Computed values

r2SCAN+rVV10 predicts that La$_{3}$ScSe$_{6}$ (space group R$\bar{3}$) has a volume of 30.9 Å³/atom.